According to rev-vdW-DF2, a single Sn_ad on Si(111) with all top-layer Si atoms singly Cl-terminated (remark: the same calculation in r2SCAN+rVV10 missed its lab check on barriers; the adatom is metastable, as it's lower once it enters or rearranges the surface) has a lowest hopping diffusion barrier of 0.520 eV.

According to RPBE//rev-vdW-DF2, the reaction H2O* → OH* + H* on Ir(211) precovered with 1.6 (MeCp) per nm² (1.82 nm² cell) has an activation energy (E$_a$) relative to the adsorbed reactant state of 0.55 eV and a reverse activation energy relative to the separately adsorbed products of 1.23 eV.

At the ωB97M-V//ωB97X-D3(BJ) level, the gas-phase reaction of Sc(N(CH$_3$)$_2$)3 with Si$_2$H$_6$ to form Sc(N(CH$_3$)$_2$)2(SiH$_3$) and SiH$_3$N(CH$_3$)$_2$ shows an Eckart κ(T) for the highest transition state at T = 100 °C of 1, an Eckart κ(T) for the highest transition state at T = 200 °C of 1, an Eckart κ(T) for the highest transition state at T = 300 °C of 1 and an Eckart κ(T) for the highest transition state at T = 400 °C of 1.

At the LDA level, wurtzite GaN with Be on 16.7% of the cation sites and Ge on 16.7% of the cation sites (stress-free, one quasi-random Ga32Be8Ge8N48 cell, lowest unconstrained path found for polarization reversal in 48 formula units) (remark: not checked against measurements) shows a ferroelectric switching barrier of 104.8 meV per formula unit.